Computed values

| Formula | Symmetry | Method | Result |
|---|---|---|---|
| Al₄Ir₃Mn | Pmmm, orthorhombic | r2SCAN meta-GGA | L* value 72; CIELAB a* 4; b* 4; chroma C* 6 |
| UNaF₆ | Fm3̄m, cubic | r²SCAN+U | formation energy from the elements -3.62 eV/atom |
| Te₃Br | P1̄, triclinic | r²SCAN+rVV10 | average partial charge on tellurium by Bader partitioning 0.18 e; average partial charge on bromine by Bader partitioning -0.54 e |
| Y3Au4Al7 | C2/m | r2SCAN meta-GGA | L* value 80; CIELAB a* 0.00; b* 5; chroma C* 5 |
| C₉H₇ClF₃NO₄S | P1̄, triclinic | r²SCAN+rVV10 | shear modulus μ 5.1 GPa; Young's modulus E 13.5 GPa; Poisson coefficient 0.32; ρ 1.88 g/cm^3; K 11.8 GPa; elastic anisotropy index Aᵁ 5.1 |
| Y₂MoO₁₀Se₂ | P1̄, triclinic | r2SCAN meta-GGA | closest Se–O contact distance 1.69 angstrom; closest Mo–O contact distance 1.75 angstrom; closest Y–O contact distance 2.32 angstrom |
| Au14GaGe | Amm2 | r2SCAN meta-GGA | cell volume per atom 17.5 Å3/atom |
| SrAu2Si2 | I4/mmm | r2SCAN meta-GGA | B_0 81 GPa |